Calculated properties

[r2SCAN+U] Ni5Sr6O15 in R32, #155, neutral Sr vacancy, 9e (0.66, 0, 0.5), Sr-rich environment: formation enthalpy = 7.2 eV
[r2SCAN+rVV10] zinc dibromide (ZnBr2) in I4_1/acd, #142, neutral Zn vacancy, Zn-rich: formation enthalpy = 4.8 eV
[r2SCAN meta-GGA] Fe4TiSc in F-43m, #216, neutral Ti vacancy, Ti-rich: formation enthalpy = 4.3 eV
[r2SCAN meta-GGA] FeCu2GeS4 in I-42m, #121, neutral Fe vacancy, Fe-rich: formation enthalpy = 1.4 eV
[r2SCAN meta-GGA] RhTaGe in Pnma, #62, neutral Ge vacancy, Ge-rich: formation enthalpy = 2.9 eV
[r2SCAN meta-GGA] SrZrO3 in Pnma, neutral Sr vacancy, Sr-rich: formation enthalpy = 9.8 eV
[r2SCAN meta-GGA] PZT 50/50 (Pb2ZrTiO6) in P4mm, #99, neutral Pb vacancy, Pb-rich: formation enthalpy = 4.5 eV
[r2SCAN+U] spherocobaltite (cobalt(II) carbonate), neutral O vacancy, O-rich: formation enthalpy = 5.2 eV
[r2SCAN meta-GGA] Ir2BaO6 in P-31m, #162, neutral O vacancy, O-rich: formation enthalpy = 2.9 eV
[r2SCAN meta-GGA] Sr2YRuO6 in P21/c, neutral Sr vacancy, Sr-rich: formation enthalpy = 8.2 eV
[r2SCAN meta-GGA] 6H-perovskite ZnBa3Sb2O9, neutral O vacancy, Wyckoff site 12k, x = 0.17, y = 0.34, z = 0.58, oxygen-rich growth: formation enthalpy = 3.3 eV
[r2SCAN meta-GGA] α-silver orthovanadate, neutral O vacancy, Wyckoff site 8f, x = 0.12, y = 0.27, z = 0.71, O-rich chemical potential: formation enthalpy = 2.8 eV
[r2SCAN+rVV10] SbAsSe3 in Pnma, #62, neutral Sb vacancy, Sb-rich: formation enthalpy = 1.8 eV
[r2SCAN meta-GGA] ScY7O12 in C2/c, #15, neutral O vacancy, Wyckoff site 8f, x = 0.13, y = 0.36, z = 0.03, O-rich chemical potential: formation enthalpy = 6.9 eV
[r2SCAN meta-GGA] Ca4Al2Si2O11 in C2, neutral Al vacancy, Al-rich: formation enthalpy = 11.5 eV
[r2SCAN+U] double perovskite CrSr2SbO6 in C2/m, #12, neutral Cr vacancy, Cr-rich: formation enthalpy = 8.3 eV
[r2SCAN meta-GGA] In11Sr3 in Immm, #71, neutral In vacancy, Wyckoff position 4h (0, 0.2, 0.5), in the In-rich limit: formation enthalpy = 0.3 eV
[r2SCAN meta-GGA] RuGd3O7 in Cmc2_1, #36, neutral Ru vacancy, Ru-rich: formation enthalpy = 8.0 eV
[r2SCAN meta-GGA] brownmillerite GaScSr2O5, neutral O vacancy, Wyckoff 8c, x = 0.14, y = 0.07, z = 0.47, oxygen-rich: formation enthalpy = 4.6 eV
[r2SCAN meta-GGA] Ba3Si6O9N4 in P3, #143, neutral N vacancy, Wyckoff 3d, x = 0.43, y = 0.29, z = 0.63, nitrogen-rich growth conditions: formation enthalpy = 5.7 eV
[r2SCAN+rVV10] Mg4TeSe2S in P-4m2, #115, neutral S vacancy, S-rich: formation enthalpy = 4.8 eV
[r2SCAN+rVV10] ZrP2S7 in Fddd, #70, neutral P vacancy, P-rich: formation enthalpy = 2.8 eV
[r2SCAN meta-GGA] P2Se2O9 in Cc, neutral P vacancy, site 4a at 0.07 0.19 0.58, P-rich: formation enthalpy = 9.2 eV
[r2SCAN meta-GGA] Y2Ir3Si5 in Ibam, neutral Ir vacancy, site 4a at 0 0 0.25, Ir-rich: formation enthalpy = 2.9 eV
[r2SCAN+U] Ni2La2O5 in C2/c, #15, neutral La vacancy, La-rich: formation enthalpy = 10.4 eV
[r2SCAN meta-GGA] GaHf2C in P6_3/mmc, #194, neutral Ga vacancy, Ga-rich: formation enthalpy = 2.9 eV
[r2SCAN+rVV10] copper germanium telluride (Cu2GeTe3) in Imm2, #44, neutral Te vacancy, 2b site (0, 0.5, 0.24), under Te-rich conditions: formation enthalpy = 1.5 eV
[r2SCAN meta-GGA] Ag2PrGe2 in I4/mmm, #139, neutral Ge vacancy, Ge-rich: formation enthalpy = 1.3 eV
[r2SCAN meta-GGA] H-type lanthanum disilicate, neutral Si vacancy, under Si-rich conditions, 2i site with fractional coordinates 0.23, 0.4, 0.61: formation enthalpy = 11.6 eV
[r2SCAN meta-GGA] Sn2CdBeP4 in I-4, #82, neutral Sn vacancy, Wyckoff 2d, x = 0, y = 0.5, z = 0.75, tin-rich growth conditions (remark: ends as P on Sn's site beside a vacancy of P): formation enthalpy = 1.7 eV
[r2SCAN meta-GGA] InAu3Ba6 in P2_1/m, #11, neutral Au vacancy, 2e (0.34, 0.25, 0.92), Au-rich environment: formation enthalpy = 1.5 eV
[r2SCAN meta-GGA] AlAgLa in Pnma, #62, neutral La vacancy, La-rich: formation enthalpy = 2.7 eV